Compound & System & Theory & Remark & Result \\
\hline
amorphous Al2O3 with 7.2 OH per 100 Å² of surface & reaction O-[C3H9Si]* + MoO2Cl2 → O-MoOCl2(O[C3H9Si])* at a full inhibitor layer of (dimethylamino)trimethylsilane (bound by SiMe3(NMe2) + H* → SiC3H9* + C2H7N; 2.7 per nm²), less one molecule per cell,, at a gas pressure of 10 Pa, in a 1.11 nm² simulation cell & transition-state theory on ωB97M-V//r2SCAN+rVV10 & not checked against measurements; from a constrained structure, not a true saddle; one patch of a glass that a learned potential made; the product can fall back, so it assumes a further step that takes 1 s; the slab has a lower form; with estimated vibrations & log10(r_net / s⁻¹) per site at 250 °C, competing reactions neglected -3.4; log10(r_net / s⁻¹) per site at 400 °C, competing reactions neglected -3.4; log10(r_net / s⁻¹) per site at 550 °C, competing reactions neglected -5.2 \\
bare TiN(100) slab & reaction WF6 → WF5* + F*, at a gas pressure of 10 Pa, in a 1.16 nm² simulation cell & transition-state theory on optB88-vdW//r2SCAN+rVV10 & r2SCAN+rVV10 missed its lab check on sticking probabilities; the path was followed in a higher electronic state & log10(r_net / s⁻¹) per site at 150 °C, competing reactions neglected 4.2; log10(r_net / s⁻¹) per site at 250 °C, competing reactions neglected 4.1; log10(r_net / s⁻¹) per site at 350 °C, competing reactions neglected 4.1; log10(r_net / s⁻¹) per site at 450 °C, competing reactions neglected 4.1 \\
Ru (0001), bare & reaction HfCpCl3 → C5H4Cl3Hf* + H* (by C-H scission; HfCpCl3 = trichloro(cyclopentadienyl)hafnium) at a full inhibitor layer of acetic acid (bound by AcOH → C2H3O2* + ½ H2; 7.6 per nm²), at a gas pressure of 10 Pa, in a 1.57 nm² simulation cell & transition-state theory on optB88-vdW//r2SCAN+rVV10 & not checked against measurements; a surface atom is drawn up, over an unknown barrier; from a constrained structure, not a true saddle; the final products' energy is unknown; the inhibitors move aside, over an unknown barrier; with estimated vibrations & log10(r_net / s⁻¹) per site at 150 °C, competing reactions neglected -68.7; log10(r_net / s⁻¹) per site at 250 °C, competing reactions neglected -56.0; log10(r_net / s⁻¹) per site at 350 °C, competing reactions neglected -47.3 \\
bare NiAl(110) slab & reaction Hf(NMe2)4 → C8H23HfN4* + H* (by C-H scission; Hf(NMe2)4 = tetrakis(dimethylamido)hafnium) at a full inhibitor layer of aniline (bound by aniline → C6H6N* + ½ H2; 4.3 per nm²), less one molecule per cell,, at a gas pressure of 10 Pa, in a 0.92 nm² simulation cell & transition-state theory on r2SCAN+rVV10 & not checked against measurements; a product has no bond to the surface, and might desorb; assumes that the H is carried off; crowded by its periodic images; with estimated vibrations & log10(r_net / s⁻¹) per site at 150 °C, competing reactions neglected -13.6; log10(r_net / s⁻¹) per site at 250 °C, competing reactions neglected -12.3; log10(r_net / s⁻¹) per site at 350 °C, competing reactions neglected -11.4 \\
amorphous SiO2 with 4.1 OH per 100 Å² of surface & reaction O-H* + Ir(acac)3 → O-Ir(acac)2* + Hacac (Ir(acac)3 = tris(acetylacetonato)iridium) at a full inhibitor layer of (dimethylamino)trimethylsilane (bound by SiMe3(NMe2) + H* → SiC3H9* + C2H7N; 2.8 per nm²), at a gas pressure of 10 Pa, in a 1.45 nm² simulation cell & transition-state theory on rev-vdW-DF2//r2SCAN+rVV10 & not checked against measurements; crowded by its periodic images; from a constrained structure, not a true saddle; one patch of a glass that a learned potential made; the final products' energy is unknown; the slab has a lower form; with estimated vibrations & log10(r_net / s⁻¹) per site at 150 °C, competing reactions neglected -55.8; log10(r_net / s⁻¹) per site at 250 °C, competing reactions neglected -46.0; log10(r_net / s⁻¹) per site at 350 °C, competing reactions neglected -39.3 \\
bare W(110) & reaction Mo(CO)6 → Mo(CO)6* (between the inhibitors) at a full inhibitor layer of isopropanol (bound by iPrOH → C3H7O* + ½ H2; 4.0 per nm²), less one molecule per cell,, 1.48 nm² cell, gas at 10 Pa & transition-state theory on rev-vdW-DF2//r2SCAN+rVV10 & not checked against measurements; from a constrained structure, not a true saddle; the inhibitors move aside, over an unknown barrier; the top may be a constrained point on the way into the layer; with estimated vibrations & log10(r_net / s⁻¹) per site at 150 °C, competing reactions neglected -9.4; log10(r_net / s⁻¹) per site at 250 °C, competing reactions neglected -8.0; log10(r_net / s⁻¹) per site at 350 °C, competing reactions neglected -7.0 \\
bare Mo(110) & reaction MoO2(acac)2 → C10H13MoO6* + H* (by C-H scission; MoO2(acac)2 = bis(acetylacetonato)dioxomolybdenum) at a full inhibitor layer of bis(dimethylamino)dimethylsilane (bound by SiMe2(NMe2)2 → SiC6H17N2* + ½ H2; 2.0 per nm²), 1.54 nm² cell, gas at 10 Pa & transition-state theory on rev-vdW-DF2//r2SCAN+rVV10 & not checked against measurements; a product has no bond to the surface, and might desorb; assumes that the H is carried off; the adsorbed precursor is ionized, so this holds only at about one per cell; the inhibitors move aside, over an unknown barrier; with estimated vibrations & log10(r_net / s⁻¹) per site at 150 °C, competing reactions neglected -3.3; log10(r_net / s⁻¹) per site at 250 °C, competing reactions neglected -3.7; log10(r_net / s⁻¹) per site at 350 °C, competing reactions neglected -3.9 \\
amorphous Si3N4 with 4.3 NH2 and 4.3 NH per nm² & reaction [C4H10O3Si]H* + HfCp(NMe2)3 → [C4H10O3Si]Hf(C5H5)(NMe2)2* + HNMe2 (HfCp(NMe2)3 = (cyclopentadienyl)tris(dimethylamido)hafnium) at a full inhibitor layer of butyltrihydroxysilane (bound by Si(nBu)(OH)3 + NH2* → SiC4H11O3* + NH3; 3.4 per nm²), 1.16 nm² cell, gas at 10 Pa & transition-state theory on rev-vdW-DF2//r2SCAN+rVV10 & not checked against measurements; an unconfirmed saddle; its edge-sharing tetrahedra may be unusually reactive; one patch of a glass that a learned potential made; the separated products may be too high; the slab has a lower form; with estimated vibrations & log10(r_net / s⁻¹) per site at 150 °C, competing reactions neglected -10.4; log10(r_net / s⁻¹) per site at 250 °C, competing reactions neglected -9.6; log10(r_net / s⁻¹) per site at 350 °C, competing reactions neglected -9.0 \\
Cu2O(100) with 5.6×10¹⁴ cm⁻² bridging OH (copper native oxide model) & reaction Hf(NMe2)4 → Hf(NMe2)3* + NMe2* (Hf(NMe2)4 = tetrakis(dimethylamido)hafnium) at a full inhibitor layer of acetic acid (bound by AcOH + OH* → C2H3O2* + H2O; 5.6 per nm²), at a gas pressure of 10 Pa, in a 1.43 nm² simulation cell & transition-state theory on r2SCAN+rVV10 & not checked against measurements; a surface atom is drawn up, over an unknown barrier; from a constrained structure, not a true saddle; in the adsorbed product the ligand only bridges to the surface; its electronic state is in doubt; the product can fall back, so it assumes a further step that takes 1 s; with estimated vibrations & log10(r_net / s⁻¹) per site at 150 °C, competing reactions neglected -29.1; log10(r_net / s⁻¹) per site at 250 °C, competing reactions neglected -27.2; log10(r_net / s⁻¹) per site at 350 °C, competing reactions neglected -26.0 \\
Cu (111), bare & reaction [C2H5O]* + RuCp2 → C5H5* + [C2H5O]Ru(C5H5) (RuCp2 = bis(cyclopentadienyl)ruthenium) at a full inhibitor layer of ethanol (bound by EtOH → C2H5O* + ½ H2; 4.7 per nm²), at a gas pressure of 10 Pa, in a 1.48 nm² simulation cell & transition-state theory on optB88-vdW//r2SCAN+rVV10 & not checked against measurements; a lower path may exist; an inhibitor lifts off the surface, over an unknown barrier; from a constrained structure, not a true saddle; the true top may be higher; with estimated vibrations & log10(r_net / s⁻¹) per site at 150 °C, competing reactions neglected -25.0; log10(r_net / s⁻¹) per site at 250 °C, competing reactions neglected -20.2; log10(r_net / s⁻¹) per site at 350 °C, competing reactions neglected -16.9 \\
hydroxylated m-ZrO2(-111), bridging OH coverage 4.5 nm⁻² & reaction O-H* + HfCp(OMe)3 → O-Hf(C5H5)(OMe)2* + MeOH (HfCp(OMe)3 = (cyclopentadienyl)trimethoxohafnium), at a gas pressure of 10 Pa, in a 1.33 nm² simulation cell & transition-state theory on HSE06-D3(BJ)//r2SCAN+rVV10 & r2SCAN+rVV10 missed its lab check on sticking probabilities; a lower path may exist; includes a rearrangement of the surface; with estimated vibrations & log10(r_net / s⁻¹) per site at 150 °C, competing reactions neglected -0.8; log10(r_net / s⁻¹) per site at 250 °C, competing reactions neglected 1.6; log10(r_net / s⁻¹) per site at 350 °C, competing reactions neglected 3.1; log10(r_net / s⁻¹) per site at 450 °C, competing reactions neglected 3.9 \\
AlN(0001) with 3/4 ML NH2 and 1/4 ML NH3 on the top-layer Al atoms & reaction N-H* + SiMe2(NMe2)2 → N-SiMe2(NMe2)* + HNMe2 (SiMe2(NMe2)2 = bis(dimethylamino)dimethylsilane), at a gas pressure of 10 Pa, in a 1.00 nm² simulation cell & transition-state theory on r2SCAN+rVV10 & this method missed its lab check on sticking probabilities; includes a surface proton's move; the polar slab has an unscreened field & log10(r_net / s⁻¹) per site at 150 °C, competing reactions neglected -28.5; log10(r_net / s⁻¹) per site at 250 °C, competing reactions neglected -24.0; log10(r_net / s⁻¹) per site at 350 °C, competing reactions neglected -20.9; log10(r_net / s⁻¹) per site at 450 °C, competing reactions neglected -18.6 \\